First-principles data

GGA-PBEsol run on KInHf2Se6 in Amm2, at 2 GPa (remark: doubtful: the cell's symmetry or starting geometry may have kept it from a lower structure) finished: lattice constant a = 9.989 Å, lattice constant b = 7.439 Å, lattice constant c = 7.260 Å, density = 6.062 g/cm³, mean distance to the nearest neighbour = 2.671 Å, shortest distance from In to its first shell of neighbours = 2.743 Å
GGA-PBE run on beta1-Ni3Si finished: lattice constant a = 3.508 Å, density = 7.856 g/cm³, mean distance to the nearest neighbour = 2.480 Å [measured: a = 3.5 Å (L1_2), density 7.91 g/cm³ (X-ray)]
PBE+U run on V3NO7 in R3m finished: lattice constant a = 8.127 Å, lattice constant c = 7.389 Å
LDA run on RuNi2AgAl4 in P4/mmm finished: lattice constant a = 4.142 Å, lattice constant c = 5.965 Å, density = 7.048 g/cm³, mean distance to the nearest neighbour = 2.533 Å
r²SCAN run on SnSi3C2Ge2 in Pmm2, +2% biaxial strain in the (001) plane finished: lattice constant a = 3.203 Å, lattice constant b = 7.978 Å, lattice constant c = 5.322 Å, density = 4.545 g/cm³, mean distance to the nearest neighbour = 2.095 Å, shortest distance from Ge to its first shell of neighbours = 2.389 Å
GGA-PBEsol run on hexagonal La2O3, -2.4% biaxial strain in the (0001) plane finished: lattice constant a = 3.816 Å, lattice constant c = 6.232 Å, density = 6.883 g/cm³, mean distance to the nearest neighbour = 2.386 Å, shortest distance from La to its first shell of neighbours = 2.312 Å, longest distance from La to its first shell of neighbours = 2.684 Å [measured: unstrained La2O3 (P-3m1): density 6500 kg/m³; unstrained La2O3 (hexagonal, P-3m1): a = 3.937, c = 6.13 Å]
GGA-PBE run on HfSnTe4 in I-4, -2.4% biaxial strain in the (001) plane finished: lattice constant a = 6.328 Å, lattice constant c = 11.95 Å, density = 5.607 g/cm³, mean distance to the nearest neighbour = 2.759 Å, shortest distance from Te to its first shell of neighbours = 2.749 Å, longest distance from Te to its first shell of neighbours = 2.812 Å
GGA-PBE run on ordered Hg0.5Zn0.5Te in P-4m2 finished: lattice constant a = 4.514 Å, lattice constant c = 6.432 Å, density = 6.603 g/cm³, mean distance to the nearest neighbour = 2.733 Å, shortest distance from Te to its first shell of neighbours = 2.692 Å, longest distance from Te to its first shell of neighbours = 2.856 Å